DFT results

According to r²SCAN+D3(BJ), monoclinic ordered Zr0.5Ti0.5NbI6 [C2/m] has a mean interatomic distance between zirconium and its 8 nearest neighbouring atoms of 2.966 angstrom and a mean interatomic distance between titanium and its 8 nearest neighbouring atoms of 2.906 angstrom. At the r2SCAN meta-GGA level, HfZrIr2Sn2 [Pmn21] shows a mean interatomic distance between zirconium and its 8 nearest neighbouring atoms of 2.950 angstrom.